Crystal & Case & Theory & Remark & Fluorine–chlorine bond length [Å] & Height along the surface normal, measured from the adsorbate-free slab's topmost heavy atom [Å] \\
\hline
NH-terminated TiN(111) (1 ML of NH on the sites of the next N layer) & F atom (in ClF, which has no bond to the surface; bonded to Cl) of reacted ClF3 (split into ClF2 (on Ti) and F (on Ti)), coverage 1.08 per nm² & r2SCAN+rVV10 & an idealized termination; other products may be lower & 1.70 & 3.5 \\